DFT results

According to DFT-HSE06, Zr6AlAs2 in P-62m, #189 has a formation energy from the elements of -0.9 eV per atom.
According to DFT-r2SCAN, Bi at the Cd position in zincblende CdSe (site fraction 1/16) has a substitutional energy of 2.5 eV.
At the DFT-HSE06 level, a (010)-oriented surface of TiWO5 in Cm, #8 (9.4 Å thick film) shows a calculated energy gap of 2.6 eV.
According to DFT-HSE06, a neutral Pd-on-Si antisite (next to 4 Ni, 4 Pd and 1 Pt) in PtPdNi2Si2 in P4mm, #99 (relative to the pure elements, supercell of 24 atoms) (remark: doubtful: it includes the strain energy of another functional's geometry) has a formation energy of 3.4 eV.
According to r²SCAN+D4, a neutral Te monovacancy (site 2 of 8) in Cd3Zn5Te8 in R3m, #160 (cell size N_atoms = 48) has a calculated largest spacing between adjacent energy levels near the Fermi level of 1.162 eV and a calculated highest occupied to lowest unoccupied eigenvalue gap of 1.162 eV.
At the DFT-PBEsol level, Hf3Zr3Zn2O2 in Cm, #8 shows a formation energy from the elements of -1.2 eV per atom.
At the DFT-r2SCAN level, Al at the Cu position in L11 PtCu in R-3m, #166 (site fraction 1/16) shows a substitutional energy of -1.8 eV.
At the DFT-HSE06 level, Ba4Cu4Co2O4SeS3 in Amm2, #38 (remark: doubtful: it includes the strain energy of another functional's geometry) shows a formation energy from the elements of -1.5 eV per atom.